First-principles data

Q: What does DFT-PBEsol give for the (112̄0) surface of ZrAuIn in P6₃mc (11.4 Å thick)?
A: The D(E) averaged from about 0.2 eV below to about 0.2 eV above EF is 0.881 states/eV per atom.

Q: What does DFT-r2SCAN give for substitutional Ba on the La site (next to 2 Ge and 1 In) in La₄InGe in P2₁/m (1 out of 16)?
A: The substitutional energy is 0.58 eV.

Q: What does PET-MAD-S 1.6 (machine-learned potential) give for the (0001) surface of TaRh₃ in R3̄m (4.4 Å thick)?
A: The specific surface energy is 2.50 J m-2.

Task: estimate the rev-vdW-DF2 result for substitutional Te on the Se site in Ni₃InSnSe₂ in R3̄m (1 out of 8).
Answer: D(E) averaged from about 0.4 eV below to about 0.4 eV above EF 0.582 states/eV per atom

Q: What does DFT-HSE06 give for substitutional Sn on the As site (site 2 of 2) in ordered AlP₀.₅As₀.₅ in C222 (1 out of 18) (remark: doubtful)?
A: The calculated largest energy gap near the Fermi level is 0.881 eV, the total spin moment per cell is 1 μ_B and the largest local magnetic moment (spin contribution) is 0.246 μ_B.

Task: estimate the DFT-r2SCAN result for a neutral Si vacancy defect (site 2 of 4) in Ge₅Si₂ in Cm (42 atoms per supercell).
Answer: avg. 1NN radial relaxation around the defect (+ outward, − inward) -0.227 Å and largest host-atom relaxation distance 0.406 Å

Task: estimate the DFT-PBEsol result for the (100) surface of ordered GaP₀.₄Sb₀.₆ in Imm2 (8.3 Å thick).
Answer: ionization energy 4.86 eV

Q: What does DFT-r2SCAN give for the (110) surface of TiIr₂In in P4/mmm (4.2 Å thick)?
A: The specific surface energy is 1.94 J m-2.

Q: What does DFT-PBEsol give for a slab model of the (010) surface of MgSc₃Zn (thickness ≈ 10 Å, indexed as {001} in the underlying tetragonal cell, Y substituted for the outermost Sc)?
A: The WF is 3.21 eV.

Task: estimate the DFT-r2SCAN result for AcAuAsH in P3m1.
Answer: calculated largest energy gap near the Fermi level 0.215 eV and calculated HOMO-LUMO gap 0.215 eV

Q: What does DFT-PBEsol give for YRh₂PdGa₄ in R3̄m?
A: The formation enthalpy is -0.69 eV atom⁻¹.

Q: What does BEEF-vdW give for ZnCuW2S8 in C2 (remark: doubtful: it includes the strain energy of another functional's geometry)?
A: The formation enthalpy is -0.32 eV atom⁻¹.

Task: estimate the DFT-HSE06 result for AuIn2SnBi in P3m1.
Answer: D(E) averaged from about 0.2 eV below to about 0.2 eV above EF 0.415 states/eV per atom

Q: What does MEAM (force field) give for CrNi4 in I4/m?
A: The frequency of the lowest Γ-point optical mode (negative values denote imaginary frequencies) is 199.3 cm⁻¹.

Task: estimate the r²SCAN+SOC result for S substituting for P in Mo5B2P in Fmmm (1 in 4).
Answer: D(E) averaged from about 0.4 eV below to about 0.4 eV above EF 0.611 states/eV per atom

Task: estimate the DFT-HSE06 result for a neutral Pd-on-Cu antisite in Y4Pd3Cu in Pmm2 (32-atom cell).
Answer: D(E) averaged from about 0.4 eV below to about 0.4 eV above EF 0.549 states/eV per atom

Task: estimate the DFT-HSE06 result for the (100) surface of Y₂MnAsO₈ in I4̄m2 (7.1 Å thick).
Answer: calculated VBM–CBM gap 3.21 eV

Task: estimate the DFT-r2SCAN result for YRS in I4/mmm (remark: doubtful).
Answer: D(E) averaged from about 0.4 eV below to about 0.4 eV above EF 2.164 states/eV per atom

Q: What does DFT-PBEsol give for the (110) surface of TaNbWMo in P4mm (6.8 Å thick)?
A: The D(E) averaged from about 0.2 eV below to about 0.2 eV above EF is 1.046 states/eV per atom.

Q: What does DFT-HSE06 give for Mg₂Zn₂SnHg₃Te₈ in C2 (remark: doubtful: it includes the strain energy of another functional's geometry)?
A: The formation enthalpy is -0.48 eV atom⁻¹.

Q: What does r²SCAN-L give for Ba₂Ag₆In in P3̄m1?
A: The D(E) averaged from about 0.4 eV below to about 0.4 eV above EF is 0.427 states/eV per atom.

Q: What does DFT-r2SCAN give for Sn substituting for Sb (site 5 of 7) in In4Al3Sb7 in Cm (1 in 21)?
A: The unit-cell parameter a is 19.73 Å, the b-axis lattice constant is 4.505 Å, the lattice parameter c is 11.06 Å, the average of the 4 shortest interatomic distances from the doping site is 2.764 Å and the ΔV/V (per-atom volumes) is -0.015 %.

Task: estimate the GAM result for substitutional Cu on the Pt site in CrIrPt₂ in P4/mmm (1 out of 16).
Answer: D(E) averaged from about 0.4 eV below to about 0.4 eV above EF 1.118 states/eV per atom, spin polarisation near the Fermi level 47.78 %, total spin moment per cell 18.94 μ_B and largest local magnetic moment (spin contribution) 2.813 μ_B

Task: estimate the HISS result for 1T-HfSe2 in P-3m1.
Answer: calculated largest energy gap near the Fermi level 1.508 eV and calculated HOMO-LUMO gap 1.508 eV
As measured, it has a band gap of 1.13 eV (CdI2 type, indirect, optical absorption).

Q: What does HSEsol give for the (001) surface of CaMg₃Zn in P2₁/m (7.8 Å thick) (remark: doubtful: it includes the strain energy of another functional's geometry)?
A: The specific surface energy is 0.71 J m-2.

Q: What does DFT-PBEsol give for CrAuF₆ in R3̄?
A: The largest local magnetic moment (spin contribution) is 1.603 μ_B.

Task: estimate the BEEF-vdW result for the (111) surface of K2IrBr6 in Fm-3m (11.7 Å film).
Answer: WF 6.15 eV

Task: estimate the DFT-PBEsol result for the (100) surface of CaMgIn in Pnma (7.7 Å thick).
Answer: D(E) averaged from about 0.2 eV below to about 0.2 eV above EF 0.617 states/eV per atom

Q: What does PBEsol+DMFT give for Ru₃Co₅Ni₂ in Cm?
A: The maximum long-time d-shell magnetic moment in the paramagnetic phase is 0.674 μ_B, the largest instantaneous d-shell magnetic moment is 1.599 μ_B and the quasiparticle mass enhancement 1/Z is 1.795.

Task: estimate the optB88-vdW+U+SOC result for substitutional Ni on the Hf site in cubic hafnium(IV) nitride in I4̄3d (1 out of 12) (remark: doubtful: the moment doesn't fit the electron count, so bands are partly filled on this k-mesh).
Answer: total spin moment per cell 1.124 μ_B, largest local magnetic moment (spin contribution) 1.433 μ_B and largest magnitude of the atomic orbital moment μL 0.116 μ_B

Task: estimate the r²SCAN+D3(BJ)-ATM result for substitutional Cl on the N site in Y₂NO in R3̄m (1 out of 7).
Answer: D(E) averaged from about 0.4 eV below to about 0.4 eV above EF 0.252 states/eV per atom

Task: estimate the BEEF-vdW result for Cl substituting for O in Sr2CoO2Br2 in I4/mmm (1 in 10) (remark: doubtful: it includes the strain energy of another functional's geometry).
Answer: substitutional energy 2.13 eV